Computed values

wurtzite GaN alloyed with Zn and Ge at 4.17% and 4.17% of the cation sites, respectively, 0 GPa, Ga₄₄Zn₂Ge₂N₄₈ quasirandom supercell, single configuration, one polar domain | r²SCAN (remark: not checked against measurements) | piezoelectric tensor component e33: 0.72 C m⁻² | piezoelectric tensor component e31: -0.41 C m⁻² | piezoelectric tensor component e15: -0.28 C m⁻² | piezoelectric modulus e31,f of a laterally clamped film: -0.58 C m⁻²
Pca2₁ HfO₂ with 18.8% Ce on the cation sites, at zero stress, single quasirandom Hf₂₆Ce₆O₆₄ supercell without domain walls, tensor axes: 1 long axis, 3 along P (P = 0 in fluorite) | HSE06 (remark: not checked against measurements) | piezoelectric tensor component e33: -1.32 C m⁻² | piezoelectric tensor component e31: -1.63 C m⁻² | piezoelectric tensor component e32: -1.36 C m⁻² | piezoelectric tensor component e15: -0.23 C m⁻² | piezoelectric tensor component e24: 0.56 C m⁻²
Ga-doped wurtzite Al₀.₇₅Sc₀.₂₅N with Ga on 50% of cation sites, 0 GPa, Ga₂₄Sc₁₂Al₁₂N₄₈ quasirandom supercell, single configuration, one polar domain | HSE06 (remark: not checked against measurements) | piezoelectric tensor component e33: 1.65 C m⁻² | piezoelectric tensor component e31: -0.56 C m⁻² | piezoelectric tensor component e15: -0.27 C m⁻² | piezoelectric modulus e31,f of a laterally clamped film: -1.30 C m⁻²
wurtzite Al0.67Sc0.33N with La on 16.7% of the cation sites, (0001) film at +2% biaxial strain, one quasi-random Al24Sc16La8N48 cell, single domain | GGA-PBEsol (remark: not checked against measurements) | piezoelectric tensor component e33: 2.68 C m⁻² | piezoelectric tensor component e31: -0.63 C m⁻² | piezoelectric tensor component e15: -0.34 C m⁻² | piezoelectric modulus e31,f of a laterally clamped film: -2.48 C m⁻²
Ga-doped wurtzite Al₀.₇₅Sc₀.₂₅N with Ga on 16.7% of cation sites, 0 GPa, Al₂₈Sc₁₂Ga₈N₄₈ quasirandom supercell, single configuration, one polar domain | GGA-PBEsol (remark: not checked against measurements) | piezoelectric tensor component e33: 2.09 C m⁻² | piezoelectric tensor component e31: -0.69 C m⁻² | piezoelectric tensor component e15: -0.29 C m⁻² | piezoelectric modulus e31,f of a laterally clamped film: -1.77 C m⁻²
La-doped wurtzite Al₀.₆₇Sc₀.₃₃N with La on 8.33% of cation sites, single-domain (0001) epitaxial film, -1% biaxial strain, alloy modeled by one Al₂₈Sc₁₆La₄N₄₈ SQS | r²SCAN (remark: not checked against measurements) | piezoelectric tensor component e33: 2.09 C m⁻² | piezoelectric tensor component e31: -0.62 C m⁻² | piezoelectric tensor component e15: -0.49 C m⁻² | piezoelectric modulus e31,f of a laterally clamped film: -1.71 C m⁻²
wurtzite GaN alloyed with Zn and Ta at 16.7% and 8.33% of the cation sites, respectively, 0 GPa, Ga₃₆Zn₈Ta₄N₄₈ quasirandom supercell, single configuration, one polar domain | GGA-PBEsol (remark: not checked against measurements) | piezoelectric tensor component e33: 0.87 C m⁻² | piezoelectric tensor component e31: -0.37 C m⁻² | piezoelectric tensor component e15: -0.24 C m⁻² | piezoelectric modulus e31,f of a laterally clamped film: -0.63 C m⁻²
HfO₂ (Pca2₁), (111) film, equibiaxial strain -3%, single domain, long axis labelled 1, polarization axis labelled 3 with its sense taken from the fluorite parent | LDA (remark: not checked against measurements) | piezoelectric tensor component e33: -2.23 C m⁻² | piezoelectric tensor component e31: -0.94 C m⁻² | piezoelectric tensor component e32: -1.60 C m⁻² | piezoelectric tensor component e15: -0.06 C m⁻² | piezoelectric tensor component e24: 0.79 C m⁻²
wurtzite Al₀.₆₇Sc₀.₃₃N with substitutional Mg (4.17% of cations) and substitutional O (4.17% of anions), 0 GPa, Al₃₀Sc₁₆Mg₂N₄₆O₂ quasirandom supercell, single configuration, one polar domain | r²SCAN+rVV10 (remark: not checked against measurements) | piezoelectric tensor component e33: 2.86 C m⁻² | piezoelectric tensor component e31: -0.81 C m⁻² | piezoelectric tensor component e15: -0.23 C m⁻² | piezoelectric modulus e31,f of a laterally clamped film: -2.86 C m⁻²
polar Pca2₁ HfO₂ with cation-site fractions of 6.25% Al and 6.25% Nb, (001) film, -2% biaxial strain, Hf₂₈Al₂Nb₂O₆₄ SQS cell, single domain, axis 1 = long axis, axis 3 ∥ P (fluorite reference) | GGA-PBEsol (remark: not checked against measurements) | piezoelectric tensor component e33: -0.77 C m⁻² | piezoelectric tensor component e31: -1.29 C m⁻² | piezoelectric tensor component e32: -1.54 C m⁻² | piezoelectric tensor component e15: -0.22 C m⁻² | piezoelectric tensor component e24: 0.68 C m⁻²
Ga,F-codoped polar orthorhombic Hf₀.₅Zr₀.₅O₂ (Pca2₁) with Ga on 6.25% of cation sites and F on 3.12% of anion sites, at zero stress, single quasirandom Hf₁₅Zr₁₅Ga₂O₆₂F₂ supercell without domain walls, tensor axes: 1 long axis, 3 along P (P = 0 in fluorite) | GGA-PBEsol (remark: not checked against measurements) | piezoelectric tensor component e33: -1.50 C m⁻² | piezoelectric tensor component e31: -2.02 C m⁻² | piezoelectric tensor component e32: -1.63 C m⁻² | piezoelectric tensor component e15: -0.45 C m⁻² | piezoelectric tensor component e24: 0.75 C m⁻²
polar orthorhombic (Pca21) ZrO2 with Ga on 3.12% of the cation sites and Ta on 3.12% of the cation sites, stress-free, one quasi-random Zr30GaTaO64 cell, single domain, axis 1 the long one and 3 along the polarization as counted from fluorite | HSE06 (remark: not checked against measurements) | piezoelectric tensor component e33: -1.55 C m⁻² | piezoelectric tensor component e31: -2.49 C m⁻² | piezoelectric tensor component e32: -1.97 C m⁻² | piezoelectric tensor component e15: -0.41 C m⁻² | piezoelectric tensor component e24: 0.69 C m⁻²
Si-doped polar orthorhombic (Pca2_1) ZrO₂ with Si on 6.25% of cation sites, the dopants filling adjacent cation planes normal to the polar phase's c axis in turn, at zero stress, Zr₃₀Si₂O₆₄ supercell without domain walls, tensor axes: 1 long axis, 3 along P (P = 0 in fluorite) | GGA-PBEsol (remark: not checked against measurements) | piezoelectric tensor component e33: -1.22 C m⁻² | piezoelectric tensor component e31: -1.25 C m⁻² | piezoelectric tensor component e32: -1.91 C m⁻² | piezoelectric tensor component e15: -0.16 C m⁻² | piezoelectric tensor component e24: 0.77 C m⁻²
wurtzite AlN with Li on 2.08% of the cation sites and Si on 4.17% of the cation sites, stress-free, one quasi-random Al45Si2LiN48 cell, single domain | r²SCAN (remark: not checked against measurements) | piezoelectric tensor component e33: 1.47 C m⁻² | piezoelectric tensor component e31: -0.57 C m⁻² | piezoelectric tensor component e15: -0.30 C m⁻² | piezoelectric modulus e31,f of a laterally clamped film: -0.98 C m⁻²
wurtzite GaN alloyed with Li and P at 12.5% and 12.5% of the cation sites, respectively, 0 GPa, Ga₃₆Li₆P₆N₄₈ quasirandom supercell, single configuration, one polar domain | r²SCAN (remark: not checked against measurements) | piezoelectric tensor component e33: 0.28 C m⁻² | piezoelectric tensor component e31: -0.31 C m⁻² | piezoelectric tensor component e15: -0.22 C m⁻² | piezoelectric modulus e31,f of a laterally clamped film: -0.38 C m⁻²
Lu-doped wurtzite GaN with Lu on 25% of cation sites, 0 GPa, Ga₃₆Lu₁₂N₄₈ quasirandom supercell, single configuration, one polar domain | r²SCAN (remark: not checked against measurements) | piezoelectric tensor component e33: 1.45 C m⁻² | piezoelectric tensor component e31: -0.53 C m⁻² | piezoelectric tensor component e15: -0.27 C m⁻² | piezoelectric modulus e31,f of a laterally clamped film: -1.17 C m⁻²
Lu-doped wurtzite AlN with Lu on 16.7% of cation sites, single-domain (0001) epitaxial film, +3% biaxial strain, alloy modeled by one Al₄₀Lu₈N₄₈ SQS | r²SCAN (remark: not checked against measurements) | piezoelectric tensor component e33: 2.50 C m⁻² | piezoelectric tensor component e31: -0.54 C m⁻² | piezoelectric tensor component e15: -0.10 C m⁻² | piezoelectric modulus e31,f of a laterally clamped film: -1.76 C m⁻²
Sc-doped wurtzite AlN with Sc on 33.3% of cation sites, single-domain (0001) epitaxial film, +3% biaxial strain, alloy modeled by one Al₃₂Sc₁₆N₄₈ SQS | r²SCAN+rVV10 (remark: not checked against measurements; functionals disagree widely) | piezoelectric tensor component e33: 3.72 C m⁻²
ZrO₂ (polar orthorhombic Pca2₁) doped with Mg on 3.12% of the cation sublattice and charge-balanced by vacancies on 1.56% of O sites, at zero stress, single quasirandom Zr₃₁MgO₆₃ supercell without domain walls, tensor axes: 1 long axis, 3 along P (P = 0 in fluorite) | GGA-PBEsol (remark: not checked against measurements) | piezoelectric tensor component e33: -1.38 C m⁻² | piezoelectric tensor component e31: -1.38 C m⁻² | piezoelectric tensor component e32: -1.73 C m⁻² | piezoelectric tensor component e15: -0.24 C m⁻² | piezoelectric tensor component e24: 0.75 C m⁻²
ZrO₂ in the polar orthorhombic Pca2_1 structure with Y replacing 6.25% and Ce replacing 3.12% of the cations, charge-balanced by vacancies on 1.56% of the O sites, at zero stress, single quasirandom Zr₂₉Y₂CeO₆₃ supercell without domain walls, tensor axes: 1 long axis, 3 along P (P = 0 in fluorite) | LDA (remark: not checked against measurements) | piezoelectric tensor component e33: -1.54 C m⁻² | piezoelectric tensor component e31: -0.49 C m⁻² | piezoelectric tensor component e32: -1.59 C m⁻² | piezoelectric tensor component e15: -0.01 C m⁻² | piezoelectric tensor component e24: 0.82 C m⁻²
Hf₀.₂₅Zr₀.₇₅O₂ (polar orthorhombic Pca2₁) doped with Sr on 3.12% of the cation sublattice and charge-balanced by vacancies on 1.56% of O sites, at zero stress, single quasirandom Zr₂₄Hf₇SrO₆₃ supercell without domain walls, tensor axes: 1 long axis, 3 along P (P = 0 in fluorite) | r²SCAN (remark: not checked against measurements) | piezoelectric tensor component e33: -1.37 C m⁻² | piezoelectric tensor component e31: -1.75 C m⁻² | piezoelectric tensor component e32: -1.84 C m⁻² | piezoelectric tensor component e15: -0.30 C m⁻² | piezoelectric tensor component e24: 0.62 C m⁻²
wurtzite AlN with Mg on 8.33% of the cation sites and Ti on 8.33% of the cation sites, (0001) film at +1% biaxial strain, one quasi-random Al40Mg4Ti4N48 cell, single domain | GGA-PBEsol (remark: not checked against measurements) | piezoelectric tensor component e33: 2.20 C m⁻² | piezoelectric tensor component e31: -0.59 C m⁻² | piezoelectric tensor component e15: -0.23 C m⁻² | piezoelectric modulus e31,f of a laterally clamped film: -1.57 C m⁻²
Sc-doped wurtzite AlN with Sc on 8.33% of cation sites, 0 GPa, Al₄₄Sc₄N₄₈ quasirandom supercell, single configuration, one polar domain | HSE06 | piezoelectric tensor component e33: 1.77 C m⁻² | piezoelectric tensor component e31: -0.64 C m⁻² | piezoelectric tensor component e15: -0.30 C m⁻² | piezoelectric modulus e31,f of a laterally clamped film: -1.29 C m⁻²
polar orthorhombic (Pca21) Hf0.5Zr0.5O2 with Al on 6.25% of the cation sites, Y on 6.25% of the cation sites and compensating vacancies on 3.12% of the O sites, stress-free, one quasi-random Hf14Zr14Al2Y2O62 cell, single domain, axis 1 the long one and 3 along the polarization as counted from fluorite | HSE06 (remark: not checked against measurements) | piezoelectric tensor component e33: -1.56 C m⁻² | piezoelectric tensor component e31: -0.13 C m⁻² | piezoelectric tensor component e32: -1.77 C m⁻² | piezoelectric tensor component e15: -0.19 C m⁻² | piezoelectric tensor component e24: 1.27 C m⁻²
wurtzite AlN alloyed with Ga and La at 16.7% and 16.7% of the cation sites, respectively, 0 GPa, Al₃₂Ga₈La₈N₄₈ quasirandom supercell, single configuration, one polar domain | r²SCAN (remark: not checked against measurements) | piezoelectric tensor component e33: 1.11 C m⁻² | piezoelectric tensor component e31: -0.51 C m⁻² | piezoelectric tensor component e15: -0.50 C m⁻² | piezoelectric modulus e31,f of a laterally clamped film: -0.87 C m⁻²
HfO₂ (polar orthorhombic Pca2₁) doped with Mg on 3.12% of the cation sublattice and charge-balanced by vacancies on 1.56% of O sites, (111) film, +2% biaxial strain, Hf₃₁MgO₆₃ SQS cell, single domain, axis 1 = long axis, axis 3 ∥ P (fluorite reference) | r²SCAN (remark: not checked against measurements) | piezoelectric tensor component e33: -1.37 C m⁻² | piezoelectric tensor component e31: -2.95 C m⁻² | piezoelectric tensor component e32: -1.74 C m⁻² | piezoelectric tensor component e15: -0.50 C m⁻² | piezoelectric tensor component e24: 0.53 C m⁻²
ZrO₂ (polar orthorhombic Pca2₁) doped with Ca on 6.25% of the cation sublattice and charge-balanced by vacancies on 3.12% of O sites, at zero stress, single quasirandom Zr₃₀Ca₂O₆₂ supercell without domain walls, tensor axes: 1 long axis, 3 along P (P = 0 in fluorite) | r²SCAN+rVV10 (remark: not checked against measurements; the polar phase is strongly distorted) | piezoelectric tensor component e33: 0.31 C m⁻² | piezoelectric tensor component e31: 1.44 C m⁻² | piezoelectric tensor component e32: -1.01 C m⁻² | piezoelectric tensor component e15: 0.23 C m⁻² | piezoelectric tensor component e24: 0.89 C m⁻²
wurtzite AlN alloyed with Zn and Ti at 8.33% and 8.33% of the cation sites, respectively, single-domain (0001) epitaxial film, -3% biaxial strain, alloy modeled by one Al₄₀Zn₄Ti₄N₄₈ SQS | GGA-PBEsol (remark: not checked against measurements) | piezoelectric tensor component e33: 1.15 C m⁻² | piezoelectric tensor component e31: -0.79 C m⁻² | piezoelectric tensor component e15: -0.50 C m⁻² | piezoelectric modulus e31,f of a laterally clamped film: -1.15 C m⁻²
wurtzite ZnO with Na on 8.33% of the cation sites and Ga on 8.33% of the cation sites, stress-free, one quasi-random Zn40Na4Ga4O48 cell, single domain | GGA-PBEsol (remark: not checked against measurements; the gap is narrow, which makes responses unsure) | piezoelectric tensor component e33: 1.26 C m⁻² | piezoelectric tensor component e31: -0.56 C m⁻² | piezoelectric tensor component e15: -0.46 C m⁻² | piezoelectric modulus e31,f of a laterally clamped film: -1.24 C m⁻²
Hf₀.₅Zr₀.₅O₂ (polar orthorhombic Pca2₁) doped with Lu on 6.25% of the cation sublattice and charge-balanced by vacancies on 1.56% of O sites, (111) film, 0% biaxial strain, Hf₁₅Zr₁₅Lu₂O₆₃ SQS cell, single domain, axis 1 = long axis, axis 3 ∥ P (fluorite reference) | GGA-PBEsol (remark: not checked against measurements) | piezoelectric tensor component e33: -1.19 C m⁻² | piezoelectric tensor component e31: -1.20 C m⁻² | piezoelectric tensor component e32: -1.40 C m⁻² | piezoelectric tensor component e15: -0.17 C m⁻² | piezoelectric tensor component e24: 0.71 C m⁻²
wurtzite AlN alloyed with Zn and Hf at 16.7% and 16.7% of the cation sites, respectively, single-domain (0001) epitaxial film, -3% biaxial strain, alloy modeled by one Al₃₂Zn₈Hf₈N₄₈ SQS | r²SCAN+rVV10 (remark: not checked against measurements) | piezoelectric tensor component e33: 1.40 C m⁻² | piezoelectric tensor component e31: -0.77 C m⁻² | piezoelectric tensor component e15: -0.55 C m⁻² | piezoelectric modulus e31,f of a laterally clamped film: -1.31 C m⁻²
ZrO₂ (polar orthorhombic Pca2₁) doped with Gd on 6.25% of the cation sublattice and charge-balanced by vacancies on 1.56% of O sites, (111) film, 0% biaxial strain, Zr₃₀Gd₂O₆₃ SQS cell, single domain, axis 1 = long axis, axis 3 ∥ P (fluorite reference) | r²SCAN (remark: not checked against measurements) | piezoelectric tensor component e33: -0.88 C m⁻² | piezoelectric tensor component e31: -1.07 C m⁻² | piezoelectric tensor component e32: -1.57 C m⁻² | piezoelectric tensor component e15: -0.09 C m⁻² | piezoelectric tensor component e24: 0.85 C m⁻²